First-principles data

Task: estimate the transition-state theory on r2SCAN-D4//PBE0-D3(BJ) result for the gas-phase reaction TaCl4(NHMe) → TaHCl4 + HN=CH2 (remark: not checked against measurements; the saddle lies below the separated products).
Answer: log10 of the first-order rate coefficient at the high-pressure limit, in s⁻¹, at 400 °C -1.6